compound	symmetry	case	method	remark	VBM depth below vacuum [eV]	experimental value
galena (PbS)	Fm-3m	(110) surface, 10.6 Å film	DFT (PBE)	-	4.33	PbS (Fm-3m): ionisation energy 5 eV (photoemission threshold)
3R-MoSSe	R3m	sheet, 2 layers	PBE+D3(BJ)	doubtful	5.78	-
In6Te2Se3S	Cm, monoclinic	two-dimensional crystal, number of layers: 1	PBE+D3(BJ)	-	5.81	-
ordered MoS0.5Se1.5	P2_1/m, monoclinic	two-dimensional crystal, number of layers: 1	HSE06@PBE	doubtful	5.38	-
B2NP	R3m	(11-20) surface, 7.2 Å film	DFT (LDA)	-	5.27	-
Zr2SSe2Te	-	two-dimensional crystal	HSEsol	-	5.57	-
chalcopyrite ZnSiP2	I-42d	(110) surface, 17.2 Å film	PW91	-	5.58	-
yttrium oxide	P-42_1c, tetragonal	(001) face, d_slab = 8.8 Å	DFT (PBEsol)	-	4.06	-